tetragonal K2CsOBr in P4/mmm, No. 123 by DFT-PBEsol (remark: doubtful) → hole effective mass mh* harmonically averaged over directions 0.735 m₀
orthorhombic TaWCo4 in Cmmm, No. 65 by DFT-r2SCAN (remark: doubtful: it relaxed to a cell whose proportions differ from the given one's by over 8%; without LO-TO splitting) → maximum zone-center phonon frequency (no LO-TO splitting) 251 cm⁻¹